First-principles data

Task: estimate the r²SCAN result for A15 Nb3Si (Pm-3n) (+2.4% uniaxial strain along [001], other dimensions held).
Answer: average nearest-neighbor distance ⟨dNN⟩ 2.612 Å, d_min(Si–first shell) 2.862 Å and maximum distance from Si to its first-shell neighbors 2.890 Å

Task: estimate the HSE06 result for RbPH (P1) (on the lattice of CsPH).
Answer: average nearest-neighbor distance ⟨dNN⟩ 1.977 Å and mean radius of the first coordination shell around the rubidium site 3.524 Å

Q: What does r²SCAN give for LaHfBiO6 (P312) (remark: doubtful: two programs disagree under PBEsol)?
A: The average nearest-neighbor distance ⟨dNN⟩ is 2.130 Å.

Q: What does PBEsol give for CaCo2Ge2 (I4/mmm) (on the lattice of GdCo2Ge2)?
A: The average nearest-neighbor distance ⟨dNN⟩ is 2.450 Å and the mean distance d_avg of the 16 nearest atoms from the Ca site is 3.125 Å.

Task: estimate the HSE06 result for AlAgMo2O8 (P-3m1) (on the lattice of ScAgMo2O8).
Answer: average nearest-neighbor distance ⟨dNN⟩ 1.851 Å and mean distance d_avg of the 6 nearest atoms from the Al site 1.954 Å

Q: What does r²SCAN give for K4Au4SnGe (C2) (on the lattice of K4Au4SnPb)?
A: The average nearest-neighbor distance ⟨dNN⟩ is 2.951 Å and the mean distance d_avg of the 4 nearest atoms from the Ge site is 2.643 Å.

Task: estimate the PBEsol result for CoPdNi (Imm2) (+1.6% biaxial strain in the (001) plane, other dimensions held).
Answer: average nearest-neighbor distance ⟨dNN⟩ 2.530 Å, d_min(Co–first shell) 2.525 Å and maximum distance from Co to its first-shell neighbors 2.711 Å

Task: estimate the r²SCAN result for Fe5Co2Ni (I4/mmm) (+2% biaxial strain in the (001) plane, other dimensions held).
Answer: average nearest-neighbor distance ⟨dNN⟩ 2.495 Å, d_min(Ni–first shell) 2.495 Å and maximum distance from Ni to its first-shell neighbors 2.495 Å

Q: What does r²SCAN give for In2Al5As4Bi3 (R3m) (on the lattice of In2Al5As4Sb3)?
A: The average nearest-neighbor distance ⟨dNN⟩ is 2.535 Å and the mean distance d_avg of the 4 nearest atoms from the Bi site is 2.718 Å.

Q: What does r²SCAN give for Ta5Rh (Cmmm) (+3% uniaxial strain along [100], other dimensions held)?
A: The average nearest-neighbor distance ⟨dNN⟩ is 2.808 Å, the d_min(Ta–first shell) is 2.788 Å and the maximum distance from Ta to its first-shell neighbors is 3.375 Å.

Q: What does r²SCAN+rVV10 give for Na2OsCl6 (R-3) (-1.5% biaxial strain in the (0001) plane, other dimensions held)?
A: The average nearest-neighbor distance ⟨dNN⟩ is 2.428 Å, the d_min(Os–first shell) is 2.341 Å and the maximum distance from Os to its first-shell neighbors is 2.341 Å.

Q: What does PBEsol give for CaMn2P2 (I4/mmm) (+1% biaxial strain in the (001) plane, other dimensions held)?
A: The average nearest-neighbor distance ⟨dNN⟩ is 2.393 Å, the d_min(Ca–first shell) is 3.034 Å and the maximum distance from Ca to its first-shell neighbors is 3.132 Å.